AlB2-type MgB2 (P6/mmm), at 20 GPa by DFT (LDA) -> resistivity times mean free path, ρλ (in the basal plane) 7.773 10⁻¹⁶ Ω m², resistivity times mean free path, ρλ (along c) 8.671 10⁻¹⁶ Ω m²